Computed values

We ran r²SCAN on AcO4V [I4_1/a] and found that its net spin moment is 0.00 Bohr magnetons per atom. We ran r²SCAN on GaSbI6 [R-3] and found that its electric field gradient Vzz at the Ga site is 18.70 10²¹ V/m², its gallium quadrupole asymmetry parameter is 0.00, its ⁶⁹Ga NQR frequency is 38.67 MHz and its ⁶⁹Ga quadrupole coupling constant is 77.34 MHz. When BiFeO3 (R3c) is measured, the ordered moment is 3.75 μB (for Fe). When BiFeO3 (rhombohedral R3c) is measured, the saturation magnetisation is 0.0149 T (film, 298 K, weak ferromagnetism, maximum field 30 kOe, substrate contribution subtracted, magnetic hysteresis loop). When orthorhombic BiFeO3 is calculated with r²SCAN+U, the largest site-resolved magnetic moment is 3.95 μB, the saturation magnetic polarisation Js is 0.00 T and the ferromagnetic stabilization energy relative to the lowest competing magnetic order is -197 meV per magnetic atom. When HfO4Sn [Cmmm] (temperature: 300, grain: 20) is calculated with GGA-PBEsol, the κL in the highest-conductivity direction (BTE, PBEsol, 300 K) is 40.80 W/m-K, the orientation-averaged κph at 300 K with all elements monoisotopic, from PBEsol Boltzmann transport is 29.29 W/m-K, the τ_4ph⁻¹/τ_tot⁻¹ of heat-carrying modes (300 K, BTE, PBEsol) is 4.0 %, the mean free path at which the normalised cumulative κph reaches 0.5 at 300 K in PBEsol BTE calculations is 65.9 nm, the a-axis lattice thermal conductivity at 300 K (BTE, PBEsol) is 22.31 W/m-K and the κL along b at 300 K (BTE, PBEsol) is 23.25 W/m-K. When Cu3TaTe4 [P-43m] (temperature: 300) is calculated with Boltzmann equation in PET-MAD, on a structure that the potential relaxed and DFT didn't, the coherence (tunnelling) conductivity normalised to total κL at 300 K (BTE, MLIP force constants) is 1.02 %, the four-phonon scattering fraction for heat-carrying phonons at 300 K (BTE, MLIP) is 17.1 %, the MLIP-BTE mean free path Λ50 at 50% thermal conductivity accumulation at 300 K is 112.2 nm, the κL along a at 300 K (MLIP, BTE) is 5.80 W/m-K, the MLIP-BTE κl ∥ b at 300 K is 5.80 W/m-K and the lattice contribution to the c-axis thermal conductivity at 300 K from Boltzmann transport theory with a machine learning potential (MLP) is 5.80 W/m-K. When delta-Ni3Sb is calculated with Eliashberg theory (on r²SCAN's linear response, with PBEsol's spin-orbit correction), the r2SCAN electronic specific heat coefficient γ, including any spin-orbit correction is 8.28 mJ/(mol K²), the Tc (anisotropic Eliashberg, r2SCAN, any SOC correction included) is 0.0 K, the electron-phonon mass enhancement parameter λ at the r2SCAN level, after any spin-orbit coupling correction is 0.23, the Tc from the isotropic Eliashberg equations using r2SCAN with any SOC correction applied is 0.0 K, the λep⟨(ħω)²⟩ is 78 meV² and the ω_log (r2SCAN, with any SOC correction) is 16.3 meV. As measured, BeH2 (phase not stated) has a formation enthalpy of -19.05 kJ/mol, or -0.06581 eV/atom (298 K). When BeH2 [I-42d] is calculated with HSE06, the E_form is -0.07 eV/atom. We ran r²SCAN, from the optical spectrum on LaPo [Fm-3m] and found that its intraband plasma energy ħω_p is 4.64 eV. We ran r²SCAN on Mg6O8Ta [Cmme] and found that its volume per atom is 10.2 Å3/atom. We ran r²SCAN on a (1 1 0)-oriented surface of Be3Te4Zn [I2_12_12_1] and found that its surface energy σ is 0.40 J/m^2. We ran GGA-PBEsol on CaHf3S6 [C2/m] and found that its E_form is -1.76 eV/atom. When NbW2C3 [P-6m2] is calculated with anisotropic Eliashberg theory in r²SCAN, the Tc (anisotropic Eliashberg, r2SCAN) is 3.1 K. We ran r²SCAN+rVV10 on B4F4H16P4 [Cm] and found that its theoretical density is 1.47 g/cm3, its energy relative to competing phases is 2 meV/atom and its E_coh per atom is 3.57 eV/atom. We ran r²SCAN on the (0001) surface of Ca3MgZn6N6F2 [R3m] and found that its surface energy σ is 0.16 J/m^2. When B2BaC2 [I4/mcm] is calculated with r²SCAN, the net spin moment is 0.00 Bohr magnetons per atom. We ran r²SCAN's bands fitted to HSE06's (with spin-orbit coupling) on BiHgNaSr [F-43m] (temperature: 300, bands: hse06, carriers: holes, doping: 19) and found that its input bandgap (HSE06+SOC) is 0.26 eV.